According to SevenNet-0+D3(BJ) (machine-learned potential), Cs4H4TeSSe2 (Cm, No. 8) has a Debye temperature from elastic constants of 116.5 K.
According to PBEsol, Mg3HgO4 (P3m1) (remark: doubtful: two programs disagree under PBEsol) has a Debye temperature from elastic constants of 331.0 K.